Within ωB97M-V/SMD//B3LYP-D4, cleavage of the Si–O bond in Si(CH3)(OH)2-OSi(OH)3, a molecular model of low-k organosilicate glass, by the H2F3⁻ ion in water (3 further explicit waters, etchant at 1 mol/L, associative path) (remark: this method missed its lab check) is found to have a ΔG‡ at 25 °C (maximum rise in G from the reactants or any prior minimum) of 61.4 kJ mol⁻¹, a decadic logarithm of the Eyring–Polanyi rate per bond in s⁻¹ at 25 °C with etchant at 1 mol dm⁻³ of 2.0 and a common logarithm of the per-bond second-order rate constant k2 in L mol⁻¹ s⁻¹ (Eyring theory, 25 °C, infinite dilution) of 2.1.

Within DLPNO-CCSD(T)/CBS//B3LYP-D4 plus ωB97M-V/SMD solvation, the aqueous cleavage of the Si-N bond of Si(NHSiH3)(NH2)2-NH2 (a cluster model of silicon nitride) by HF (3 further explicit waters, etchant at 1 mol/L, associative path) (remark: this method missed its lab check; ωB97M-V's Si-N barriers are far below those from measured etch rates) is found to have a maximum Gibbs energy rise from the reactants or any on- or off-path minimum to a later transition state at 25 °C of 21.0 kJ mol⁻¹ and a decadic logarithm of the Eyring–Polanyi rate per bond in s⁻¹ at 25 °C with etchant at 1 mol dm⁻³ of 9.1.